Calculated properties

MgCd (Pmma, #51), relaxed using the r2SCAN functional, b the shortest axis and c the longest by r2SCAN -> mean Fermi velocity 12.2 ×10⁵ m/s
LaTiGe$_3$ (P6$_3$/mmc, #194), r²SCAN geometry by r2SCAN -> mean Fermi velocity 5.28 ×10⁵ m/s
ScPtP (Pnma), r2SCAN structure, axes b < a < c by HSE06 (remark: its Fermi surface is small, so slight doping could change this greatly) -> mean Fermi velocity 4.81 ×10⁵ m/s
AlB2-type zirconium diboride, r²SCAN geometry by r2SCAN+SOC -> mean Fermi velocity 9.58 ×10⁵ m/s
Pd$_5$Bi$_2$ (C2/m, #12), r2SCAN-relaxed structure, b < c < a by r2SCAN+SOC -> mean Fermi velocity 4.86 ×10⁵ m/s
BaCu$_8$P$_4$ (I4/m, #87), r²SCAN geometry by HSE06 -> mean Fermi velocity 6.20 ×10⁵ m/s
TaZn$_2$ (P6$_3$/mmc, #194), r²SCAN geometry by r2SCAN -> mean Fermi velocity 4.08 ×10⁵ m/s
TiPdSi (Pnma, #62), relaxed using the r2SCAN functional, b the shortest axis and c the longest by LAK -> mean Fermi velocity 2.48 ×10⁵ m/s
YCu$_2$Sn$_2$ (P4/nmm, #129), r²SCAN geometry by r2SCAN -> mean Fermi velocity 7.56 ×10⁵ m/s
Heusler Ni$_2$HfAl (Fm-3m, #225), r²SCAN geometry by HSE06 -> mean Fermi velocity 5.37 ×10⁵ m/s
Pd$_2$Zn (Pnma, #62), relaxed using the r2SCAN functional, b the shortest axis and c the longest by r2SCAN -> mean Fermi velocity 7.49 ×10⁵ m/s
ε-zirconium dihydride (I4/mmm, #139), r²SCAN geometry by HSE06 -> mean Fermi velocity 6.42 ×10⁵ m/s